Simulation summary

zinc-blende ZnS, point defect Ta_Zn, with the pure elements as reservoirs by HSE06 (remark: a hybrid suits this metal reservoir poorly; not checked against measurements) -> formation energy with Fermi level in mid gap 2.12 eV, most stable charge with Fermi level in mid gap 1 e, formation energy with Fermi level at valence band top (charge +3) -1.46 eV, formation energy with Fermi level at valence band top (charge +2) -0.79 eV, formation energy with Fermi level at valence band top (charge +1) 0.43 eV, formation energy with Fermi level at valence band top (charge 0) 3.38 eV
amorphous InGaO_x (In/Ga = 1/2), O atom (bonded to 1 In and 2 Ga; 3.51 Å from the defect) at an O vacancy holding one H (charge +1; as H on metal; the missing O was bonded to 1 In and 2 Ga; nearest metals Ga at 1.7 Å, In at 2.0 Å, Ga at 2.6 Å, Ga at 3.3 Å and In at 3.4 Å) by r2SCAN (remark: such values missed their lab check; a learned potential made the glass) -> quadrupole coupling C_Q of ¹⁷O 5.32 MHz, field-gradient asymmetry η 0.47
hydroxylated (0001) surface of hexagonal La2O3 with 10.0 OH groups per square nanometer, band of the antisymmetric La-O stretch of O bonded to three La and Mo (mixed with the bend of OH bonded to three La; skeletal bend at Mo bonded to Cl and four O; one mode per cell) at the reacting site after the step O-H* + MoO2Cl2 → O-MoO2Cl* + HCl, 1.2 nm² cell by rev-vdW-DF2 (remark: such values missed their lab check in r2SCAN+rVV10; one of several forms of this termination; the product may have lower forms; less sure, as it couples to atoms that were held) -> harmonic wavenumber 447 cm-1
amorphous GaZnO_x (Ga/Zn = 2/1), O atom (bonded to 2 Ga and 1 Zn; 3.56 Å from the defect) at interstitial H (charge -1; as H on metal; nearest metals Ga at 1.6 Å, Ga at 2.7 Å, Zn at 2.8 Å, Zn at 3.0 Å and Ga at 3.0 Å) by r2SCAN (remark: such values missed their lab check; a learned potential made the glass; usually not the lowest form at this charge; includes a lasting rearrangement of the glass) -> quadrupole coupling C_Q of ¹⁷O 4.56 MHz, field-gradient asymmetry η 0.47
amorphous InGaO_x (In/Ga = 2/1), Ga atom (bonded to 5 O; 2.50 Å from the defect) at two interstitial H from a split H2 (charge 0; as one H on metal and a hydroxyl; the metals nearest to either H are In at 1.7 Å, Ga at 2.5 Å, In at 2.7 Å, In at 2.8 Å and In at 3.0 Å) by r2SCAN (remark: such values missed their lab check; a learned potential made the glass) -> quadrupole coupling C_Q of ⁷¹Ga 18.6 MHz, field-gradient asymmetry η 0.88
interstitial H atom near the interface of Al2O3 with In0.5Ga0.5As(110), 0.1 Å into the amorphous Al2O3 from interface 2, the lower (110) face of In0.5Ga0.5As against Al2O3, bonded to 1 As at charge +1, bonded to 1 As at charge -1 by HISS (remark: one site in one model; not converged with the cell's size; the same calculation in HSE06 missed its lab check) -> effective correlation energy U (charge 0) -2.14 eV
InP (F-43m, #216), substitutional Cd on the In site at the In-core 90° Shockley partial, Burgers vector 1/6⟨112⟩, line along ⟨110⟩, glide plane (111), core structure: glide set, with the double-period reconstruction, one defect per 16.7 Å of line by r2SCAN (remark: this method missed its lab check in Si; includes the potential of a charged line, which depends on the cell) -> binding energy to the dislocation (positive if they attract, Fermi level 64% of the way up the gap, charge +1 at the core and -1 in the bulk) 0.52 eV, binding energy to the dislocation (positive if they attract, charge -1) 0.00 eV
amorphous InZnO_x (In/Zn = 5/1), O atom (bonded to 4 In; 3.42 Å from the defect) at an O vacancy with one H 3.7 Å away (charge -1; as H on metal; the missing O was bonded to 3 In; the metals nearest to the vacant site are In at 1.9 Å, In at 2.0 Å, In at 2.4 Å, In at 2.7 Å and Zn at 4.0 Å) by r2SCAN (remark: not checked against measurements; a learned potential made the glass; the structure isn't a minimum in HSE06; it may ionize in a larger cell; metals trap two of the electrons, and in HSE06 such forms are almost never as stable as charge +1; without the cell's charged background, about 0.2 eV higher per unit of positive charge; with the core hole its sign may differ) -> initial-state O 1s binding-energy shift (relative to its element's mean in the defect-free film) 0.30 eV, initial-state O 1s binding-energy shift (relative to the same atom without the defect) -0.15 eV
cristobalite-like GeSe2 (I-42d, #122), point defect Ni_i by DD-RSH-CAM (remark: a lower state may be missing; this method missed its lab check on levels) -> emission width at 300 K (hole capture at charge +1) 0.25 eV
interstitial Ag impurity in hydrogenated silicon carbonitride dielectric (amorphous SiCN:H, [H] = 39 at.%), Fermi level at mid-gap by r2SCAN (remark: not checked against measurements; the glass is a bond-switching model; no lower charge was tried) -> most stable charge state -1 e
alpha-quartz SiO2, nearest-neighbor O_i–S_O pair, charge +1, spin 1/2, about C1 symmetry by PBEsol on HSE06 geometries -> net spin on all the O atoms 0.37 electrons, net spin on all the S atoms 0.62 electrons, net spin on all the Si atoms 0.01 electrons
one Pt atom filling a single Ti vacancy 5.1 Å beneath the Si/Ti-terminated (210) facet of TiSi, axes b < c < a by BEEF-vdW on rescaled rev-vdW-DF2 geometries (remark: the same calculation in rev-vdW-DF2 missed its lab check on pure metals) -> substitution energy (Pt taken from solid Pt, Ti returned to solid Ti) 1.73 eV
Ir(EtCp)(cod) adsorbed on Ir(100), cod: 1,5-cyclooctadiene by rev-vdW-DF2 -> shortest bond from adsorbate C to surface Ir 2.15 Å, longest C-C bond length within the adsorbate 1.54 Å, longest Ir-C bond length within the adsorbate 2.50 Å
clean (110) surface of tungsten, C atom (in C10H10Hf; bonded to H, 2 C and Hf, and to W of the surface) of reacted HfCp2Me2 (split into C10H10Hf (on W) and 2 × CH3 (on W)), coverage 0.88 per nm² by PBEsol ΔSCF on r2SCAN+rVV10 geometries (remark: not checked against measurements; other products may be lower) -> core-level C 1s binding-energy shift (relative to C bonded to H, 2 C and Hf in gaseous HfCp2Me2, after adding the adsorbate-free surface's work function) -0.61 eV
Al2O3 (amorphous, 7.2 surface OH per nm²), C atom (bonded to 2 H and 2 C; one of 4 alike) of intact adsorbed HexSH, coverage 0.45 per nm² by HSE06 ΔSCF on r2SCAN+rVV10 geometries (remark: its lab check passed, but had no case like this; one small patch, and a learned potential made the glass; the surface is metastable, as it has a lower form) -> core-level C 1s binding energy (from the vacuum level of the adsorbate-free surface, calibrated to one measured line) 290.18 eV
intermediate species in the vapor-phase ligand exchange of Co(CH2CHCH2)(CO)3 with Al(CH3)3 producing Co(CH3)(CO)3 and Al(CH2CHCH2)(CH3)2, singlet, with both the old and the new bonds by PW6B95-D3(BJ)//ωB97X-D3(BJ) (remark: not checked against measurements) -> enthalpy at 298 K relative to the separated reactants 43.7 kJ/mol
reaction Pt(CH3)2(CO)2* → Pt(CH3)(CO)2* + CH3* on Si-terminated PtSi(011) (axes b < a < c) precovered with 5.7 I per nm², 1.58 nm² cell by optB88-vdW//rev-vdW-DF2 (remark: the same calculation in rev-vdW-DF2 missed its lab check on clean surfaces' barriers; the surface itself rearranges; the layer rearranges into a higher form than its reference, and a lower one may exist; it binds differently on the clean surface) -> energy of the transition state less that on the clean surface, both relative to the gas 2.29 eV
substitutionally Al-doped Zn2SnO4 (P4122) (6.25% of Zn sites, 1.5×10²¹ cm⁻³), periodic array of neutral dopants, site beside 6 O, at the undoped r2SCAN lattice, site symmetry 2, no spin-orbit coupling by HSE06 on r2SCAN geometries (remark: this method missed its lab check) -> optical effective mass along c (undoped host with as many electrons in rigid bands) 0.449 m_e, optical effective mass perpendicular to c (undoped host with as many electrons in rigid bands) 0.457 m_e
monoclinic ZrO2, point defect Cr_Zr, charge +1, spin 1/2, about C1 symmetry, nucleus: O with 1 Cr at 1.62 Å and 2 Zr at 2.43 to 2.58 Å, 1.62 Å from the atom with the most spin by HSE06 -> principal ¹⁷O hyperfine value (smallest in size) -1.82 MHz, principal ¹⁷O hyperfine value (middle in size) 17.3 MHz, principal ¹⁷O hyperfine value (largest in size) 27.6 MHz, core-polarization part of the isotropic ¹⁷O hyperfine coupling -25.1 MHz
a-InGaZnO (In:Ga:Zn = 10:1:1), O atom (bonded to 2 In, 1 Ga and 1 Zn; 3.03 Å from the defect) at an O vacancy (charge 0; the missing O was bonded to 3 In and 1 Ga; nearest metals Ga at 1.7 Å, In at 1.9 Å, In at 2.4 Å, In at 2.9 Å and In at 3.5 Å) by r2SCAN (remark: such values missed their lab check; a learned potential made the glass) -> quadrupole coupling C_Q of ¹⁷O 3.13 MHz, field-gradient asymmetry η 0.74
sinoite (Si2N2O), Pd_i migration, path: the lowest for long-range travel along one line, charge 0 by HSE06 (remark: not checked against measurements) -> lowest principal value of the saddle's elastic dipole less the ground state's orientation average (positive if it expands the crystal) 0.5 eV, middle principal value of the saddle's elastic dipole less the ground state's orientation average (positive if it expands the crystal) 3.6 eV, highest principal value of the saddle's elastic dipole less the ground state's orientation average (positive if it expands the crystal) 6.5 eV
amorphous In-Ga-Zn oxide (In:Ga:Zn = 2:1:2), Zn atom (bonded to 4 O at 1.91 to 2.02 Å) (the 2nd highest in coupling of 3 such), defect-free, quenched sample 6 by LAK on r2SCAN geometries (remark: such values missed their lab check; a learned potential made the glass) -> quadrupole coupling C_Q of ⁶⁷Zn 15.8 MHz
gas-phase reaction Hf(MeCp)2(CH3)2 + cyclo[NHSiH2NHSiH2] → Hf(NHSiH2NHSiH2(cyclo[C(CH3)CHCHCHCH]))(MeCp)(CH3)2, second reactant: a molecular model of a silazane ring of two Si; surface modeled: silicon nitride by ωB97X-D3(BJ) (remark: the new group bends back onto the metal, which a surface may not allow) -> Hf-C distance (broken bond, in the product) 5.37 Å, Hf-C Mayer bond order (broken bond, in the product) 0.00, Hf-N distance (new bond in the product) 2.10 Å, Hf-N Mayer bond order (new bond in the product) 0.94, Si-C distance (new bond in the product) 1.91 Å, Si-C Mayer bond order (new bond in the product) 0.86
gaseous SeH(NEt2), name: (diethylamido)hydridoselenium by G0W0@ωB97X-D3(BJ)//ωB97X-D3(BJ) -> binding energy of occupied level 7 (counted from the highest, with levels of like energy grouped) 13.4 eV, binding energy of occupied level 8 (counted from the highest, with levels of like energy grouped) 14.2 eV, binding energy of occupied level 9 (counted from the highest, with levels of like energy grouped) 14.9 eV, binding energy of occupied level 10 (counted from the highest, with levels of like energy grouped) 15.3 eV, binding energy of occupied level 11 (counted from the highest, with levels of like energy grouped) 16.1 eV, binding energy of occupied level 12 (counted from the highest, with levels of like energy grouped) 16.3 eV